First-principles data

## BaTaSbO6 (P312)
r2SCAN results
volume per atom: 15.8 Å^3/atom

## Ca2Y3Ge3 (P6_3/mcm), (11-22) slab
r2SCAN results
work function: 2.80 eV

## Si3O3N2 (Cc)
r2SCAN results
modulus of rigidity: 76 GPa
E: 192 GPa

## K2Sn2O3 (R32)
r2SCAN+rVV10 results
modulus of rigidity: 23 GPa
E: 57 GPa

## CaMgSeS (R3m), (10-17) surface
r2SCAN+rVV10 results
surface energy per unit area: 0.78 J/m^2

## RbKTa2Te2O12 (P312), (0001) slab
r2SCAN results
VBM depth below vacuum: 5.56 eV

## Sb7P (R3m), (0001) slab
r2SCAN+D4 results
surface energy per unit area: 0.24 J/m^2

## SiAsSe (Pnna)
r2SCAN+rVV10 results
bulk modulus B: 30 GPa

## LiGe6(BF4)N6F6 (P-3)
vdW-DF-cx results
ΔE_f: -1.51 eV/atom

## Sr2SF2 (P-3m1), (10-12) surface
r2SCAN+rVV10 results
electron affinity at the semilocal level: 1.23 eV
VBM depth below vacuum (semi-local functional): 4.83 eV

## CdAl4As2Se4 (C222)
r2SCAN+rVV10 results
ΔE_f: -0.81 eV/atom

## Cd2BeTe3 (Cc)
HSE06 results
p-type Fermi surface complexity factor calculated with the HSE06 hybrid functional: 1.2
smallest eigenvalue of the HSE06 hole effective mass tensor: 0.45 m₀
largest principal hole effective mass (HSE06): 0.60 m₀
minimum vertical separation between the two highest valence bands near the VBM (HSE06): 0.04 eV
assured HSE06 complexity factor for holes: 1.2
assured hole density-of-states effective mass (HSE06): 0.58 m₀

## Sn3(SO4)2(SeO4)4 (P-1)
r2SCAN+rVV10, averaged at 300 K results
avg. m_h*: 8.63 m₀

## CuBi2Sb2 (R-3m)
r2SCAN+D4 results
bulk modulus B: 35 GPa

## Co3Ta2Te10 (C2/m), (201) slab, no spin
r2SCAN+rVV10 results
work function: 4.74 eV

## (CO2)(TeF6) (P-1), (110) slab
r2SCAN+rVV10 results
surface energy per unit area: 0.11 J/m^2

## Sr8Ca7CuO16 (Fmmm)
r2SCAN0 results
volume per atom: 15.3 Å^3/atom

## Cr2GeC (Pmmn), (001) slab
r2SCAN results
surface energy per unit area: 0.57 J/m^2

## HfZr2CTe (Pnma)
r2SCAN results
crystal density: 8.47 g/cm^3
energy relative to the most stable decomposition products: 179 meV atom⁻¹
cohesive energy: 6.25 eV/atom
electronic density of states at the Fermi level N(E_F): 0.57 per eV per atom

## Lu2UTiO8 (I-4)
HSE06 results
net magnetic moment μ: 0.00 μ_B/atom

## Na2SiO3 (Pnma)
r2SCAN results
net magnetic moment μ: 0.00 μ_B/atom

## VWAs4 (C2/m)
r2SCAN results
volume per atom: 16.6 Å^3/atom

## CsAg2VSeS3 (Ama2)
r2SCAN results
electronic dielectric permittivity ε_el (r2SCAN meta-GGA): 5.29

## CuS4O13 (P-1)
r2SCAN+U+rVV10 results
remark: the magnetic order is undecided
net magnetic moment μ: 0.06 μ_B/atom